Q: What does rev-vdW-DF2 give for the reaction TiI4* → TiI3* + I* on Al-terminated γ-TiAl(110) precovered with 8.8 H per nm² (in-plane cell area 1.37 nm²) (remark: DFT didn't follow the whole path)?
A: The Ti-I distance in the transition state (breaking bond) is 3.54 Å, the magnitude of the transition state's imaginary frequency (rigid slab) is 18 cm-1, the net Bader charge on the adsorbate in the transition state is -1.44 e and the zero-point correction to the forward barrier is 0.00 eV.